DFT results

ThCr2Si2-type YIr2Si2(001) surface; PET-MAD; adsorption energy of whole N2 by a learned potential, which relaxed the structures: -1.25 eV; energy of N2's fragments side by side by a learned potential, which relaxed the structures: -2.20 eV
monoclinic RbK3S4 (C2); r2SCAN+rVV10; density: 2.15 g/cm³; cohesive energy: 3.08 eV/atom
+0.5%-strained Ir/Co2/Os1/Ag1 multilayer; DFT-PBEsol; strain energy of magnet and cap: 1.50 J/m²
cubic PaPt2Sn (Fm-3m); DFT-r2SCAN (remark: the magnetic order is undecided); net magnetic moment: 0.10 μB/atom
tetragonal CsKTl2Cl4 (I4mm), ion: Cl, by: vacancy, directions: 3; r2SCAN+rVV10 (on a learned potential's structures, which DFT didn't relax again where its forces were small, with any size correction from that potential's own relaxations); migration barrier for Cl by vacancies in all three directions: 0.17 eV
tetragonal KSrAl5Ge (P4/nmm); r2SCAN+rVV10; net magnetic moment: 0.00 μB/atom
cubic potassium trichloride (KCl3) (Pa-3); G₀W₀@r2SCAN, before the exciton; calculated band gap by G0W0, before the exciton: 5.77 eV
hexagonal Cu2Zn2S3 (P-6m2); DFT-r2SCAN; formation energy: -0.55 eV/atom
orthorhombic CaYSi2 (Pmn21); DFT-r2SCAN; net magnetic moment: 0.00 μB/atom
orthorhombic Ga4As2Se3 (Imm2); DFT-HSE06; calculated band gap: 1.51 eV
orthorhombic BaRhGe (Pnma); DFT-r2SCAN; net magnetic moment: 0.00 μB/atom
WS2, doped with 10^20.55 cm⁻³ Nb, grown at 1100 °C with anion share 0.88; r2SCAN (remark: an upper limit); log10 of the compensating charge per cm³: 12
triclinic PbThF8 (P-1); r2SCAN+rVV10; hole self-trapping energy: 1.89 eV; depth of the self-trapped hole's level: 4.08 eV
BaLaYMgPo5 (Cmc21), interstitial H; r2SCAN+rVV10, against HSE06's band edges; defect's donor level, below the conduction-band bottom: 0.59 eV; defect's acceptor level, above the valence-band top: 0.55 eV; defect's deepest level, from the nearer band edge: 0.55 eV
LaScGa (I4/mmm), (001) surface; DFT-PBE; work function: 2.51 eV
hexagonal Na2PtH6 (P63mc); DFT-r2SCAN; formation energy: -0.41 eV/atom